HISS run on Ca3ZnO4 (Cmmm, orthorhombic) finished: theoretical band gap = 5.62 eV
MS-B86bl run on CaFeBiHfO6 (R3, rhombohedral) (remark: not the ground state) finished: largest spin moment on one atom = 4.066 μB, energy of mixing from CaBi2HfO6 and CaFe2HfO6 in the R3 structure = 12.04 meV/atom
r2SCAN meta-GGA run on In (P6_3/mmc, hexagonal), started as P63/mmc (remark: doubtful: the k-mesh, or the interpolation on it, may be too coarse) finished: density of states within about 0.2 eV of the Fermi level = 0.441 states/eV per atom
HISS+SOC run on ZrWIr6 (P-6m2, hexagonal), on the lattice of TaWIr6 finished: theoretical band gap = 0.00 eV
GGA-PBEsol run on MgLaPt2Al2 (P-3m1) finished: density of states within about 0.2 eV of the Fermi level = 0.619 states/eV per atom, Drude plasma energy (mean over directions) = 4.746 eV, Drude plasma energy (in the basal plane) = 5.103 eV, Drude plasma energy (along c) = 3.936 eV, resistivity times mean free path, ρλ (mean over directions) = 12.52 10⁻¹⁶ Ω m², resistivity times mean free path, ρλ (in the basal plane) = 11.07 10⁻¹⁶ Ω m²
PBEsol+D3(BJ) run on CaCu4Tl (F-43m, cubic) finished: density of states within about 0.2 eV of the Fermi level = 0.461 states/eV per atom
GGA-PBEsol run on Ti2CSi MAX phase, +0.5% biaxial strain in the (0001) plane (remark: without LO-TO splitting) finished: highest zone-center phonon = 643 cm⁻¹
r2SCANh run on B2Al4P5As (P3m1, trigonal) finished: theoretical band gap = 1.42 eV
r2SCAN+D4 run on MgCd2HgS4 (I-42m) finished: theoretical band gap = 1.61 eV
PET-OMAD-S (machine-learned potential) run on BeMg4S4Te (R3m) finished: bulk modulus = 53 GPa
HSE06 hybrid DFT run on CuReO4 (I-4, tetragonal) finished: theoretical band gap = 3.13 eV
PET-OMat-S (machine-learned potential) run on In2GeBi2 (C2/m, monoclinic) finished: volume = 28.7 Å³ per atom